Compound & Symmetry & Theory & Bulk modulus [GPa] \\
\hline
magnesium aluminum vanadium oxide Mg$_2$AlVO$_6$ & R3, no. 146 & DFT-PBEsol & 172 \\
FeIr$_2$Al$_4$ intermetallic & P4$_2$/mmc, no. 131 & MACE-MPA-0 (machine-learned potential) & 184 \\